Compound & Space group & Case & Theory & Remark & Self-trapping energy [eV] \\
\hline
tetragonal AgIn$_{3}$P$_{2}$Se$_{2}$ & P$\bar{4}$m2, tetragonal & self-trapped hole (STH) & r2SCAN+rVV10 & no self-trapped carrier was found & 0.00 \\